First-principles data

With DFT-HSE06, we obtain for MnV(PO4)2(OH)2 (No. 2) a largest unsigned sphere-projected magnetic moment among manganese sites of 2.63 μB and a largest unsigned sphere-projected magnetic moment among vanadium sites of 0.80 μB.

With DFT-HSE06, we obtain for MgNi2O4 (I41/amd) a largest unsigned sphere-projected magnetic moment among nickel sites of 0.88 μB.

Calculations on Au3O2(CO3)2 (No. 14) with DFT-HSE06 yield a largest unsigned sphere-projected magnetic moment among gold sites of 0.26 μB.

With DFT-HSE06, we obtain for InCrBr2Cl (P4/mmm) a largest unsigned sphere-projected magnetic moment among chromium sites of 3.52 μB.

Calculations on Rb2TlCo2F7 (No. 44) with DFT-HSE06 yield a largest unsigned sphere-projected magnetic moment among cobalt sites of 2.64 μB.

Calculations on CoHF3 (P21/c) with DFT-HSE06 yield a largest unsigned sphere-projected magnetic moment among cobalt sites of 2.65 μB.

With DFT-HSE06, we obtain for Na5CrBr8 (No. 65) a largest unsigned sphere-projected magnetic moment among chromium sites of 2.96 μB.

Calculations on (NH4)2Mn3(P2O7)2·2H2O (P21/c) with DFT-HSE06 yield a largest unsigned sphere-projected magnetic moment among manganese sites of 4.27 μB.